LDA predicts that a (110)-oriented surface of CuRh5 in P4/mmm, #123 (3.8 Å film) has a density of states within about 0.2 eV of the Fermi level of 2.285 states/eV per atom.
r²SCAN predicts that a (0001)-oriented surface of BeO in P63/m, #176 (5.5 Å film) has an ionization potential of 7.76 eV.
HSE06 predicts that a (001)-oriented surface of Cu8Pt in I4/mmm, #139 (7.3 Å film) (remark: doubtful: it includes the strain energy of another functional's geometry) has a surface energy of 1.45 J/m².
HSE06 gives N_i^{×} in Pt9MnZr2 in P4/mmm, #123 (24-atom cell) a net spin moment of the cell of 9.075 μB.
r2SCAN+D3(BJ) gives an isolated sheet of FeOCl-type ZrNCl (2 layers) a cleavage energy of 0.25 J/m².
MVS predicts that V_Br^{×} (next to 3 Cs and 3 K) in K2CsBr3 in P-3m1, #164 (24-atom cell) has a net spin moment of the cell of 1.041 μB and a largest spin moment on one atom of 0.013 μB.
MACE-MPA-0 (machine-learned potential) gives the (110) surface of ThRhSb in F-43m (11.7 Å film) a surface energy of 1.08 J/m².
BLYP gives the (110) surface of LaHS2 in P21/m (10.1 Å film) an electron affinity of 1.51 eV.
r2SCAN+D3(BJ)+SOC predicts that the (11-20) surface of KPtF6 in R-3m (3.8 Å film) has a surface energy of 0.18 J/m².
HSE06 predicts that V5Si3 in I4/mcm, #140 has a density of states within about 0.4 eV of the Fermi level of 0.477 states/eV per atom.
r²SCAN gives V_Ga^{×} (next to 4 Au and 6 Cu) in Ga4Cu7Au3 in P-1, #2 (28-atom cell, from the pure elements) a defect formation energy of 0.97 eV.
r2SCAN-L gives Ga4Pt23CuMg4 in I4/mmm, #139 a density of states within about 0.4 eV of the Fermi level of 0.674 states/eV per atom.